DFT results

When rhombohedral In4AlPSb4 (space group R3m) (lattice parameters set to Ga4AlPSb4 values) is calculated with DFT (r2SCAN), the average distance from each atom to its closest neighbor is 2.567 Å and the mean bond length between the In site and its 4 nearest neighbours is 2.622 Å.
When hexagonal Cu2Zn4GeSi (space group P-6m2) (lattice parameters set to Rh2Zn4GeSi values) is calculated with DFT (r2SCAN), the average distance from each atom to its closest neighbor is 2.497 Å and the mean bond length between the Cu site and its 11 nearest neighbours is 2.634 Å.
We ran DFT (r2SCAN) on monoclinic ordered Sn0.25Si0.75 (space group P2/m) (lattice parameters set to GeSi3 values) and found that its average distance from each atom to its closest neighbor is 2.321 Å and its mean bond length between the Sn site and its 4 nearest neighbours is 2.485 Å.
We ran DFT (r2SCAN) on orthorhombic AuPdSn (space group Pmn2_1) (lattice parameters set to AuInSn values) and found that its average distance from each atom to its closest neighbor is 2.763 Å and its mean bond length between the Pd site and its 4 nearest neighbours is 2.807 Å.
We ran DFT (r2SCAN) on tetragonal HfTi3Mo2Pt2 (space group I4mm) (+2.4% biaxial strain parallel to (110), zero out-of-plane strain) and found that its average distance from each atom to its closest neighbor is 2.775 Å, its shortest Ti–X distance (X in the first shell) is 2.734 Å and its maximum first-shell bond length around titanium is 3.357 Å.
When YCu3Ge (space group P4mm) (on the lattice of YPt3Ge) is calculated with DFT (r2SCAN), the average distance from each atom to its closest neighbor is 2.657 Å and the mean radius of the first coordination shell around the copper site is 2.844 Å.
When Ti2TaW5 (space group C2/m) (+4.5% biaxial strain in the (001) plane, other dimensions held) is calculated with DFT (r2SCAN), the average distance from each atom to its closest neighbor is 2.776 Å, the shortest Ta–X distance (X in the first shell) is 2.778 Å and the maximum first-shell bond length around tantalum is 2.888 Å.
When scheelite-type BaWO4 (+2.4% [110]/[001] shear strain) is calculated with hybrid DFT (HSE06), the average distance from each atom to its closest neighbor is 1.935 Å, the shortest W–X distance (X in the first shell) is 1.775 Å and the maximum first-shell bond length around tungsten is 1.777 Å.
When SnGe3S4 (space group Pm) (on the lattice of SnGe3Se4) is calculated with r²SCAN+rVV10, the average distance from each atom to its closest neighbor is 2.453 Å and the mean bond length between the S site and its 3 nearest neighbours is 2.513 Å.
When hexagonal GaTe (space group P63/mmc) (+3.6% shear strain between [11-20] and [1-100]) is calculated with r²SCAN+D3(BJ), the average distance from each atom to its closest neighbor is 2.538 Å, the shortest Te–X distance (X in the first shell) is 2.652 Å and the maximum first-shell bond length around tellurium is 2.676 Å.
We ran r²SCAN+D3(BJ) on trigonal Ti2PtS3Se3 (space group P3m1) (lattice parameters set to Sn2PtS3Se3 values) and found that its average distance from each atom to its closest neighbor is 2.497 Å and its mean bond length between the Ti site and its 6 nearest neighbours is 2.542 Å.
We ran hybrid DFT (HSE06) on MgHgZn2S4 (space group R3m) (+2.4% biaxial strain in the (0001) plane, other dimensions held) and found that its average distance from each atom to its closest neighbor is 2.421 Å, its shortest Mg–X distance (X in the first shell) is 2.475 Å and its maximum first-shell bond length around magnesium is 2.479 Å.
We ran DFT (r2SCAN) on magnesite (MgCO3) (space group R-3c) (-4.5% uniaxial strain along [1-100], other dimensions held) and found that its average distance from each atom to its closest neighbor is 1.431 Å, its shortest Mg–X distance (X in the first shell) is 2.022 Å and its maximum first-shell bond length around magnesium is 2.076 Å.
We ran DFT (r2SCAN) on monoclinic PtAu2 (space group C2/m) (uniaxial [100] strain of +2.4%, laterally clamped) and found that its average distance from each atom to its closest neighbor is 2.857 Å, its shortest Au–X distance (X in the first shell) is 2.865 Å and its maximum first-shell bond length around gold is 2.950 Å.
We ran DFT (r2SCAN) on trigonal AlGeSb (space group P-3m1) (lattice parameters set to GaGeSb values) and found that its average distance from each atom to its closest neighbor is 2.574 Å and its mean bond length between the Al site and its 4 nearest neighbours is 2.609 Å.
We ran DFT (r2SCAN) on rhombohedral LaPO3 (space group R3m) (lattice parameters set to LaAsO3 values) and found that its average distance from each atom to its closest neighbor is 1.785 Å and its mean bond length between the P site and its 3 nearest neighbours is 1.636 Å.